Formula & Symmetry & Theory & Result \\
\hline
Cu$_2$BeSiS$_4$ & I$\bar{4}$2m, no. 121 & r²SCAN & magnetic moment 0.00 μ_B/atom \\
Na$_2$HgSiS$_4$ & I$\bar{4}$, no. 82 & r2SCAN+rVV10 & enthalpy of formation -0.92 eV atom⁻¹ \\
ThAlGa3CaN6 & P1 & GGA-PBEsol & clamped-ion dielectric permittivity ε(∞) 6.31; lowest optical phonon frequency ω$_{opt}$(Γ) 101 cm^-1; maximum zone-center phonon frequency with LO-TO splitting 778 cm^-1; average frequency ω$_{avg}$ of the polar lattice vibrations 178 cm^-1 \\
MgFe$_2$As$_2$ & P$\bar{4}$m2, no. 115 & r²SCAN & highest magnetic moment on any atom 2.97 μ_B; μ$_{0M}$ 0.00 T; E(lowest non-FM order) − E(FM) -233 meV per magnetic atom \\
Zn5OS4 & I-4 & r2SCAN+rVV10 & enthalpy of formation -1.07 eV atom⁻¹ \\
LiCa$_3$Al$_6$O$_{12}$ & P6$_3$mc, no. 186 & r2SCAN, quasi-harmonic to first order & mean linear thermal expansion coefficient at room temperature from r2SCAN 1.9 ppm/°C; mean linear CTE (300–1000 K, r2SCAN) 3.9 ppm/°C; average Grüneisen parameter at room temperature (r2SCAN) 0.17; constant-volume thermal pressure coefficient at room temperature from the r2SCAN functional 0.28 MPa/K \\
MoGe & P213 & r²SCAN & magnetic moment 0.00 μ_B/atom \\
Y2AlMoO6 & P21/c & r2SCAN+U & magnetic moment 0.00 μ_B/atom \\